Simulation summary

r2SCAN run on Cu2 Y3 Zn9 (Immm) finished: volume per atom = 17 Å³/atom
r2SCAN run on CuNpF6 (P-1) finished: volume per atom = 15 Å³/atom